Simulation summary

When polar orthorhombic (Pca21) Hf0.5Zr0.5O2 with Ca on 6.25% of the cation sites and compensating vacancies on 3.12% of the O sites ((001) film, in-plane biaxial strain 0%, a single quasi-random Hf15Zr15Ca2O62 configuration) is calculated with r²SCAN+rVV10, the crystal volume per cation-sublattice site is 33.84 Å³, the average anion off-centring along the polar direction, relative to the fluorite sites is 0.264 Å and the average in-plane stress (positive = tensile, negative = compressive) is 0.0 GPa.
When polar orthorhombic (Pca21) Hf0.5Zr0.5O2 with Sc on 6.25% of the cation sites and compensating vacancies on 1.56% of the O sites ((111)-oriented film at +3% epitaxial strain, biaxial, one Hf15Zr15Sc2O63 special quasirandom structure, uniform switching through the Pbcm phase, oxygen ions passing through the cation planes) is calculated with r²SCAN+rVV10, the V_TS per cation is 34.15 Å³ and the calculated band gap (at the transition state) is 3.86 eV.